{"formula": "YIn₃O₆", "sg": "Pc", "xc": "MACE-MPA-0 (machine-learned potential)", "mixing energy relative to In₂O₃ and Y₂O₃ in the Pbcn structure [meV/atom]": 5.779}